Computed values

Crystal; Space group; System; Functional; Remark; Result
Ag6Cu; R-3m, rhombohedral; (11-20) face, d_slab = 7.1 Å; BEEF-vdW; -; density of states within about 0.2 eV of the Fermi level 0.288 states/eV per atom
PrSn3; -; (111) film, ~8 Å thick, outermost Sn replaced by In; GGA-PBEsol; doubtful; density of states within about 0.2 eV of the Fermi level 2.266 states/eV per atom
Mg3La4Y; P4/mmm, tetragonal; (110) face, d_slab = 5.4 Å; HSE06; doubtful; density of states within about 0.2 eV of the Fermi level 0.990 states/eV per atom
LaNi4Ge2; I4/mcm, tetragonal; (101) face, d_slab = 5.2 Å; r²SCAN; -; density of states within about 0.2 eV of the Fermi level 0.726 states/eV per atom
SrCuO2; Cmcm, orthorhombic; (100) face, d_slab = 5.4 Å; HISS; -; density of states within about 0.2 eV of the Fermi level 0.278 states/eV per atom
ScPdCu; Cmcm, orthorhombic; (100) face, d_slab = 6.4 Å; GGA-PBEsol; -; density of states within about 0.2 eV of the Fermi level 0.549 states/eV per atom
PdAgF4; C2/m, monoclinic; (100) face, d_slab = 14.3 Å; SOGGA; -; density of states within about 0.2 eV of the Fermi level 0.401 states/eV per atom
Mg3PtGa3Ge2; P-62m; (10-10) surface, 11.7 Å film; r2SCAN+D3(BJ); -; density of states within about 0.2 eV of the Fermi level 0.224 states/eV per atom
Pd2Cu2Sn; C2/m, monoclinic; (001) face, d_slab = 13.6 Å; r2SCAN+SOC; -; density of states within about 0.2 eV of the Fermi level 0.393 states/eV per atom
Pd4Cu; I4/mmm, tetragonal; (110) face, d_slab = 7.7 Å; r²SCAN; -; density of states within about 0.2 eV of the Fermi level 1.471 states/eV per atom
TiMnRhCo; F-43m, cubic; (110) face, d_slab = 4.2 Å; GGA-PBEsol; -; "density of states within about 0.2 eV of the Fermi level 0.901 states/eV per atom; spin polarisation near the Fermi level -0.21 %; largest spin moment on one atom 3.374 μB"
LaIrGeN; P4/nmm, tetragonal; (100) face, d_slab = 12.1 Å; vdW-DF3-opt2; -; density of states within about 0.2 eV of the Fermi level 0.326 states/eV per atom